Relaxed structures from a DFT study of Ru at the coincidence interface of Mo(110) with Ru(0001)

They can include metastable forms and reference structures, such as a clean host or a free molecule. Learned potentials proposed many of the starting structures, and made any amorphous part.

A slab (Mo89Ru65), relaxed in r2SCAN with the first 31 atoms held:
154
Lattice="-5.4571 -7.7175 0 11.8238 -2.5725 0 0 0 32.57" pbc="T T F"
Ru -0.761 -8.306 12.695
Ru -5.352 -7.652 12.705
Ru 6.519 -7.525 12.748
Ru 1.785 -7.045 12.729
Ru 4.373 -6.079 12.733
Ru -0.421 -5.485 12.729
Ru 6.843 -4.699 12.705
Ru 9.372 -3.754 12.748
Ru 4.515 -3.25 12.744
Ru -0.373 -2.723 12.733
Ru 2.247 -1.647 12.744
Ru 4.053 -8.742 12.829
Ru -2.884 -6.584 12.793
Ru 9.047 -6.485 12.829
Ru 7.027 -2.016 12.793
Ru 2.083 -4.283 12.865
Mo -3.232 -7.916 15
Mo 2.268 -7.928 15.035
Mo 4.991 -7.882 15.046
Mo 7.729 -7.918 15.009
Mo -0.414 -7.815 15.035
Mo 1.317 -5.367 15.029
Mo 6.769 -5.432 15.014
Mo -1.415 -5.324 15.035
Mo 4.04 -5.251 15.029
Mo 9.545 -5.314 15.046
Mo 0.519 -2.761 15.029
Mo 5.887 -2.788 15
Mo 11.263 -2.821 15.014
Mo 3.182 -2.73 15.032
Mo 8.598 -2.745 15.009
Ru 5.663 -8.872 6.511
Ru 0.883 -8.382 6.51
Ru -3.888 -7.896 6.504
Ru 8.157 -7.739 6.501
Ru 3.387 -7.262 6.511
Ru -1.378 -6.782 6.51
Ru 5.892 -6.131 6.517
Ru 1.119 -5.647 6.506
Ru 8.392 -5.009 6.512
Ru 3.622 -4.539 6.501
Ru -1.158 -4.049 6.51
Ru 10.896 -3.881 6.517
Ru 6.125 -3.402 6.503
Ru 1.332 -2.921 6.5
Ru 8.626 -2.281 6.501
Ru 3.842 -1.798 6.501
Ru 4.069 -8.708 8.544
Ru -0.704 -8.227 8.518
Ru 6.581 -7.569 8.536
Ru 1.802 -7.082 8.524
Ru -2.963 -6.594 8.53
Ru 4.302 -5.974 8.529
Ru -0.46 -5.482 8.524
Ru 6.815 -4.826 8.519
Ru 2.04 -4.347 8.531
Ru -2.748 -3.888 8.544
Ru 9.312 -3.711 8.536
Ru 4.531 -3.246 8.519
Ru -0.248 -2.756 8.529
Ru 7.045 -2.095 8.53
Ru 2.246 -1.632 8.518
Ru -0.004 -0.004 8.519
Ru 5.652 -8.851 10.637
Ru 0.877 -8.367 10.634
Ru -3.838 -7.895 10.604
Ru 8.15 -7.75 10.628
Ru 3.374 -7.274 10.642
Ru -1.364 -6.781 10.634
Ru 5.911 -6.1 10.632
Ru 1.142 -5.616 10.608
Ru 8.411 -5.015 10.637
Ru 3.626 -4.55 10.639
Ru -1.166 -4.063 10.642
Ru 6.11 -3.354 10.604
Ru 1.317 -2.92 10.639
Ru 8.619 -2.291 10.628
Ru 3.819 -1.828 10.597
Ru -0.905 -1.281 10.632
Mo 6.792 -9.203 17.244
Mo -2.302 -6.621 17.245
Mo 7.7 -4.057 17.247
Mo 4.982 -4.046 17.247
Mo 1.34 -1.47 17.249
Mo 4.076 -1.466 17.246
Mo 6.798 -1.479 17.244
Mo 4.066 -9.201 17.254
Mo 0.434 -6.617 17.275
Mo 3.156 -6.614 17.258
Mo 5.886 -6.626 17.258
Mo 8.61 -6.626 17.253
Mo 10.431 -4.053 17.254
Mo -0.473 -4.047 17.259
Mo 2.253 -4.043 17.262
Mo -3.207 -7.909 19.473
Mo -0.477 -7.906 19.471
Mo 2.252 -7.911 19.474
Mo 4.976 -7.906 19.473
Mo 7.705 -7.912 19.471
Mo -1.393 -5.334 19.472
Mo 1.34 -5.336 19.479
Mo 4.068 -5.332 19.474
Mo 6.793 -5.339 19.466
Mo 9.525 -5.334 19.475
Mo 0.432 -2.761 19.471
Mo 3.162 -2.76 19.472
Mo 5.887 -2.763 19.474
Mo 8.612 -2.765 19.469
Mo 11.34 -2.767 19.469
Mo 4.069 -9.194 21.702
Mo 6.799 -9.19 21.695
Mo -2.297 -6.625 21.7
Mo 0.431 -6.623 21.702
Mo 3.157 -6.621 21.706
Mo 5.884 -6.62 21.7
Mo 8.611 -6.624 21.695
Mo -0.48 -4.05 21.704
Mo 10.435 -4.05 21.708
Mo 2.246 -4.047 21.709
Mo 4.978 -4.049 21.7
Mo 7.707 -4.049 21.703
Mo 1.338 -1.475 21.7
Mo 4.069 -1.478 21.705
Mo 6.797 -1.48 21.706
Mo -3.208 -7.913 23.95
Mo -0.48 -7.909 23.947
Mo 2.251 -7.911 23.947
Mo 4.973 -7.909 23.948
Mo 9.512 -5.356 23.93
Mo -1.386 -5.336 23.947
Mo 1.338 -5.332 23.948
Mo 4.067 -5.336 23.947
Mo 3.157 -2.763 23.944
Mo 5.888 -2.763 23.947
Mo 8.621 -2.767 23.949
Mo 11.356 -2.743 23.931
Mo 7.706 -7.908 23.951
Mo 6.795 -5.33 23.95
Mo 0.424 -2.76 23.951
Mo 6.786 -9.204 26.043
Mo 8.626 -6.61 26.044
Ru 10.433 -4.048 25.964
Mo 4.053 -9.184 26.078
Mo -2.3 -6.622 26.067
Mo 0.427 -6.611 26.073
Mo 3.161 -6.632 26.07
Mo 5.888 -6.622 26.068
Mo -0.464 -4.059 26.076
Mo 2.238 -4.043 26.072
Mo 4.976 -4.046 26.074
Mo 7.69 -4.034 26.071
Mo 1.356 -1.494 26.071
Mo 4.068 -1.48 26.074
Mo 6.805 -1.485 26.07

A slab (Mo90Ru65), relaxed in r2SCAN with the first 31 atoms held:
155
Lattice="-5.4571 -7.7175 0 11.8238 -2.5725 0 0 0 32.57" pbc="T T F"
Ru -0.761 -8.306 12.695
Ru -5.352 -7.652 12.705
Ru 6.519 -7.525 12.748
Ru 1.785 -7.045 12.729
Ru 4.373 -6.079 12.733
Ru -0.421 -5.485 12.729
Ru 6.843 -4.699 12.705
Ru 9.372 -3.754 12.748
Ru 4.515 -3.25 12.744
Ru -0.373 -2.723 12.733
Ru 2.247 -1.647 12.744
Ru 4.053 -8.742 12.829
Ru -2.884 -6.584 12.793
Ru 9.047 -6.485 12.829
Ru 7.027 -2.016 12.793
Ru 2.083 -4.283 12.865
Mo -3.232 -7.916 15
Mo 2.268 -7.928 15.035
Mo 4.991 -7.882 15.046
Mo 7.729 -7.918 15.009
Mo -0.414 -7.815 15.035
Mo 1.317 -5.367 15.029
Mo 6.769 -5.432 15.014
Mo -1.415 -5.324 15.035
Mo 4.04 -5.251 15.029
Mo 9.545 -5.314 15.046
Mo 0.519 -2.761 15.029
Mo 5.887 -2.788 15
Mo 11.263 -2.821 15.014
Mo 3.182 -2.73 15.032
Mo 8.598 -2.745 15.009
Ru 5.663 -8.872 6.511
Ru 0.883 -8.382 6.51
Ru -3.888 -7.896 6.504
Ru 8.158 -7.74 6.501
Ru 3.388 -7.262 6.511
Ru -1.378 -6.783 6.51
Ru 5.892 -6.131 6.518
Ru 1.119 -5.647 6.506
Ru 8.392 -5.01 6.512
Ru 3.622 -4.539 6.501
Ru -1.158 -4.05 6.51
Ru 10.896 -3.881 6.517
Ru 6.125 -3.402 6.503
Ru 1.332 -2.921 6.5
Ru 8.626 -2.281 6.501
Ru 3.841 -1.798 6.501
Ru 4.069 -8.708 8.544
Ru -0.704 -8.227 8.518
Ru 6.582 -7.569 8.536
Ru 1.802 -7.083 8.524
Ru -2.963 -6.595 8.53
Ru 4.302 -5.974 8.529
Ru -0.46 -5.483 8.524
Ru 6.815 -4.827 8.519
Ru 2.04 -4.348 8.531
Ru -2.748 -3.888 8.544
Ru 9.312 -3.712 8.536
Ru 4.53 -3.247 8.519
Ru -0.248 -2.757 8.529
Ru 7.045 -2.096 8.53
Ru 2.246 -1.633 8.519
Ru -0.004 -0.005 8.519
Ru 5.652 -8.852 10.637
Ru 0.877 -8.368 10.634
Ru -3.838 -7.896 10.604
Ru 8.15 -7.75 10.628
Ru 3.374 -7.274 10.642
Ru -1.365 -6.782 10.634
Ru 5.911 -6.1 10.632
Ru 1.142 -5.616 10.607
Ru 8.411 -5.015 10.637
Ru 3.626 -4.55 10.639
Ru -1.166 -4.063 10.642
Ru 6.11 -3.355 10.604
Ru 1.317 -2.92 10.639
Ru 8.619 -2.291 10.628
Ru 3.819 -1.828 10.597
Ru -0.905 -1.281 10.632
Mo 6.792 -9.204 17.245
Mo -2.303 -6.62 17.24
Mo 7.698 -4.056 17.246
Mo 4.982 -4.045 17.247
Mo 1.341 -1.47 17.248
Mo 4.076 -1.464 17.249
Mo 6.798 -1.48 17.24
Mo 4.065 -9.2 17.255
Mo 0.434 -6.616 17.274
Mo 3.157 -6.615 17.256
Mo 5.886 -6.626 17.256
Mo 8.611 -6.626 17.256
Mo 10.432 -4.053 17.256
Mo -0.472 -4.048 17.255
Mo 2.252 -4.042 17.265
Mo -3.21 -7.909 19.477
Mo -0.481 -7.909 19.464
Mo 2.249 -7.909 19.477
Mo 4.979 -7.908 19.473
Mo 7.703 -7.912 19.469
Mo -1.391 -5.335 19.477
Mo 1.341 -5.332 19.476
Mo 4.071 -5.332 19.474
Mo 6.794 -5.339 19.47
Mo 9.525 -5.334 19.472
Mo 0.433 -2.759 19.475
Mo 3.161 -2.759 19.474
Mo 5.886 -2.765 19.477
Mo 8.612 -2.766 19.468
Mo 11.341 -2.767 19.47
Mo 4.072 -9.197 21.704
Mo 6.797 -9.193 21.704
Mo -2.305 -6.618 21.693
Mo 0.43 -6.621 21.715
Mo 3.165 -6.627 21.698
Mo 5.885 -6.622 21.702
Mo 8.611 -6.618 21.704
Mo 2.249 -4.052 21.697
Mo -0.488 -4.044 21.699
Mo 4.976 -4.046 21.707
Mo 7.707 -4.049 21.704
Mo 10.434 -4.05 21.702
Mo 1.341 -1.477 21.707
Mo 4.069 -1.472 21.7
Mo 6.803 -1.482 21.694
Mo -0.472 -7.893 23.905
Mo 2.258 -7.914 23.942
Mo 4.981 -7.911 23.947
Mo 7.703 -7.905 23.945
Mo 1.331 -5.351 23.906
Mo -1.399 -5.329 23.941
Mo 6.787 -5.329 23.941
Mo 8.618 -2.766 23.949
Mo 11.354 -2.768 23.941
Mo -3.198 -7.907 23.953
Mo 4.057 -5.335 23.953
Mo 9.521 -5.332 23.95
Mo 0.434 -2.775 23.951
Mo 3.158 -2.763 23.952
Mo 5.883 -2.751 23.951
Mo 0.43 -6.62 26.028
Mo 1.342 -9.189 26.065
Mo 4.092 -9.22 26.072
Mo 6.8 -9.213 26.073
Mo -2.297 -6.616 26.066
Mo 3.157 -6.626 26.067
Mo 5.883 -6.603 26.073
Mo 8.592 -6.595 26.072
Mo -0.482 -4.052 26.066
Mo 2.23 -4.08 26.134
Mo 4.978 -4.052 26.146
Mo 10.461 -4.051 26.073
Mo 7.678 -4.049 26.073
Mo 1.34 -1.472 26.146
Mo 4.086 -1.445 26.134
Ru 3.161 -2.766 27.866

A slab (Mo90Ru65), relaxed in r2SCAN with the first 31 atoms held:
155
Lattice="-5.4571 -7.7175 0 11.8238 -2.5725 0 0 0 32.57" pbc="T T F"
Ru -0.761 -8.306 12.695
Ru -5.352 -7.652 12.705
Ru 6.519 -7.525 12.748
Ru 1.785 -7.045 12.729
Ru 4.373 -6.079 12.733
Ru -0.421 -5.485 12.729
Ru 6.843 -4.699 12.705
Ru 9.372 -3.754 12.748
Ru 4.515 -3.25 12.744
Ru -0.373 -2.723 12.733
Ru 2.247 -1.647 12.744
Ru 4.053 -8.742 12.829
Ru -2.884 -6.584 12.793
Ru 9.047 -6.485 12.829
Ru 7.027 -2.016 12.793
Ru 2.083 -4.283 12.865
Mo -3.232 -7.916 15
Mo 2.268 -7.928 15.035
Mo 4.991 -7.882 15.046
Mo 7.729 -7.918 15.009
Mo -0.414 -7.815 15.035
Mo 1.317 -5.367 15.029
Mo 6.769 -5.432 15.014
Mo -1.415 -5.324 15.035
Mo 4.04 -5.251 15.029
Mo 9.545 -5.314 15.046
Mo 0.519 -2.761 15.029
Mo 5.887 -2.788 15
Mo 11.263 -2.821 15.014
Mo 3.182 -2.73 15.032
Mo 8.598 -2.745 15.009
Ru 6.358 -10.286 4.92
Ru -3.678 -7.931 6.443
Ru 5.564 -8.683 6.455
Ru 0.892 -8.386 6.516
Ru 8.153 -7.736 6.497
Ru 3.396 -7.25 6.509
Ru -1.372 -6.807 6.506
Ru 5.868 -6.135 6.516
Ru 1.116 -5.623 6.505
Ru 8.387 -5.01 6.51
Ru 3.608 -4.532 6.508
Ru -1.154 -4.054 6.508
Ru 6.151 -3.39 6.502
Ru 1.346 -2.954 6.494
Ru 8.588 -2.281 6.497
Ru 3.852 -1.789 6.498
Ru -1.033 -1.46 6.461
Ru -0.696 -8.23 8.53
Ru 6.584 -7.557 8.544
Ru 1.795 -7.074 8.527
Ru -2.956 -6.587 8.535
Ru 4.295 -5.965 8.542
Ru -0.457 -5.489 8.535
Ru 6.807 -4.825 8.529
Ru 2.041 -4.35 8.535
Ru -2.75 -3.891 8.546
Ru 9.297 -3.706 8.544
Ru 4.539 -3.25 8.524
Ru -0.241 -2.768 8.538
Ru 7.04 -2.093 8.535
Ru 2.252 -1.649 8.526
Ru -0.004 -0.008 8.475
Ru 4.049 -8.707 8.555
Ru 5.652 -8.853 10.616
Ru 0.877 -8.365 10.641
Ru -3.841 -7.897 10.582
Ru 8.146 -7.753 10.636
Ru 3.372 -7.271 10.643
Ru -1.367 -6.784 10.634
Ru 5.908 -6.102 10.633
Ru 1.144 -5.615 10.615
Ru 8.412 -5.017 10.638
Ru 3.625 -4.549 10.647
Ru -1.17 -4.062 10.644
Ru 6.11 -3.353 10.611
Ru 8.619 -2.294 10.641
Ru 3.82 -1.827 10.598
Ru -0.908 -1.284 10.608
Ru 1.312 -2.917 10.652
Mo 6.792 -9.204 17.246
Mo -2.302 -6.62 17.243
Mo 7.7 -4.057 17.245
Mo 4.983 -4.045 17.248
Mo 1.342 -1.469 17.248
Mo 4.075 -1.465 17.246
Mo 6.798 -1.479 17.244
Mo 4.066 -9.2 17.254
Mo 0.434 -6.616 17.275
Mo 3.156 -6.614 17.259
Mo 5.886 -6.626 17.256
Mo 8.611 -6.625 17.254
Mo 10.431 -4.052 17.256
Mo -0.471 -4.047 17.259
Mo 2.253 -4.042 17.262
Mo -3.209 -7.908 19.475
Mo -0.478 -7.905 19.469
Mo 2.253 -7.911 19.474
Mo 4.978 -7.908 19.474
Mo 7.706 -7.911 19.471
Mo -1.393 -5.333 19.473
Mo 1.34 -5.336 19.48
Mo 4.07 -5.332 19.472
Mo 6.794 -5.339 19.469
Mo 9.525 -5.334 19.475
Mo 0.432 -2.761 19.473
Mo 3.162 -2.758 19.473
Mo 5.888 -2.763 19.474
Mo 8.613 -2.765 19.47
Mo 11.341 -2.766 19.469
Mo 1.338 -9.194 21.7
Mo 4.07 -9.194 21.703
Mo 6.796 -9.193 21.704
Mo -2.297 -6.623 21.701
Mo 0.43 -6.621 21.703
Mo 3.159 -6.622 21.706
Mo 5.886 -6.621 21.701
Mo 8.614 -6.621 21.703
Mo 10.435 -4.05 21.702
Mo -0.48 -4.049 21.705
Mo 2.25 -4.049 21.703
Mo 4.98 -4.049 21.701
Mo 7.707 -4.049 21.704
Mo 1.339 -1.474 21.701
Mo 4.068 -1.477 21.706
Mo -3.208 -7.907 23.946
Mo -0.48 -7.909 23.946
Mo 2.25 -7.908 23.946
Mo 4.978 -7.909 23.946
Mo 7.706 -7.908 23.944
Mo -1.389 -5.335 23.946
Mo 1.34 -5.334 23.947
Mo 4.068 -5.335 23.947
Mo 6.797 -5.335 23.947
Mo 9.524 -5.336 23.946
Mo 0.43 -2.763 23.947
Mo 3.159 -2.763 23.944
Mo 5.888 -2.762 23.947
Mo 8.615 -2.762 23.944
Mo 11.345 -2.762 23.947
Mo 1.34 -9.194 26.068
Mo 4.07 -9.193 26.07
Mo 6.796 -9.193 26.069
Mo -2.299 -6.621 26.068
Mo 0.43 -6.621 26.07
Mo 3.159 -6.621 26.067
Mo 5.889 -6.622 26.069
Mo 8.617 -6.62 26.07
Mo 2.248 -4.051 26.071
Mo -0.479 -4.048 26.068
Mo 4.977 -4.049 26.068
Mo 7.707 -4.05 26.069
Mo 10.434 -4.048 26.069
Mo 1.341 -1.477 26.068
Mo 4.068 -1.476 26.068
